Computed values

compound & symmetry & case & functional & remark & cell spin magnetic moment [μ_B] & maximum local spin moment [μ_B] \\
\hline
ordered W0.5Mo0.5S1.25Te0.75 & P3m1 & Sc-for-W substitution (ScW) (next to 6 S), 1 in 6 & DFT (LDA) & doubtful & 0.000 & 0.000 \\
ordered In0.5Ga0.5N & Amm2 & neutral Ga vacancy (VGa) (site 1 of 2), 32-atom cell & r²SCAN+rVV10 & - & 3 & 0.662 \\